DFT results

Compound  Space group  Case  Functional  Bulk modulus B0 [GPa]  measured
NaInF4  R-3m  -  DFT (LDA)  77  -
ZrMoN2  R-3m  -  PET-OMAD-S (machine-learned potential)  282  -
HfAl2  Fd-3m  -  DFT-PBEsol  125  -
rock-salt indium arsenide  Fm-3m  -  PW91  62  bulk modulus = 40.6 GPa (rock-salt, high-pressure phase, extrapolated to zero pressure, EDXD)
nickel  Fm-3m  -  DFT (r2SCAN)  220  bulk modulus = 190 GPa (fcc)
In2SeS  P-6m2  -  PBE+D3(BJ)  28  -
Ga3Al2Sb3As2  R3m  -  MACE-MPA-0 (machine-learned potential)  54  -
tellurium-I  -  -  DFT (r2SCAN)  17  bulk modulus = 24 GPa
rhodium  Fm-3m  -  MACE-MPA-0 (machine-learned potential)  298  bulk modulus = 270.4 GPa (298 K, isothermal)
W3NbGeSi7  Imm2  -  SevenNet-0 (machine-learned potential)  191  -
Hf5SiN8  R-3m  -  PET-OMat-S (machine-learned potential)  208  -
SnZrO3  Pm-3m  lattice fixed to that of PbZrO3  DFT-PBEsol  165  -